Simulation summary

1. water-solvated [MoO(C2H3O2)(OH)2(H2O)2] complex, distorted octahedral, doublet, ligand bound by 1 carboxyl O; ligand, in any protonation state: acetate: B3LYP-D4/C-PCM with no outer waters harmonic frequency of the highest-energy normal mode 3831 cm⁻¹